Simulation summary

- iron monoboride (Pnma, #62), (0 0 1) face, 9.9 Å film: r2SCAN (remark: doubtful: it includes the strain energy of another functional's geometry) surface energy 2.42 J/m^2
- ordered Ta0.5Nb0.5C (P-6m2, #187), (11-20) face, 9.0 Å film: PET-MAD-S 1.6 (machine-learned potential) surface energy 2.81 J/m^2
- ordered W0.8Mo0.2 (Fmmm, #69), (0 1 0) face, 8.9 Å film: EAM (force field) surface energy 2.49 J/m^2
- Al3PSb2 (Imm2, #44), (1 0 0) face, 4.2 Å film: LAK (remark: doubtful: it includes the strain energy of another functional's geometry) surface energy 0.57 J/m^2
- ordered Sn0.25Ge0.75Te (Cm, #8), (0 1 0) face, 10.6 Å film: PET-MAD-S 1.6 (machine-learned potential) surface energy 0.38 J/m^2
- tantalum (Im-3m, #229), (1 1 0) face, 9.3 Å film: PBE surface energy 2.34 J/m^2; vs experiment: Ta (Im-3m): mean surface energy 2.5 J/m² (solid at melting point)
- In2GaPAs2 (Cm, #8), (0 1 0) face, 8.3 Å film: PBEsol surface energy 0.61 J/m^2
- Ta2N (P-31m), (10-10) surface, 18.2 Å film: PBE (remark: doubtful: it includes the strain energy of another functional's geometry) surface energy 2.89 J/m^2
- AlCu (P-6m2, #187), (11-20) face, 11.0 Å film: EAM (force field) surface energy 1.42 J/m^2
- SrAl4 (I4/mmm, #139), (1 0 0) face, 8.8 Å film: MACE-MPA-0 (machine-learned potential) surface energy 0.85 J/m^2
- HfNiSi4 (R-3m, #166), (11-20) face, 7.3 Å film: optB88-vdW (remark: doubtful: it includes the strain energy of another functional's geometry) surface energy 1.54 J/m^2
- VMnB8 (P2/m), (110) surface, 7.4 Å film: MACE-MPA-0 (machine-learned potential) surface energy 2.23 J/m^2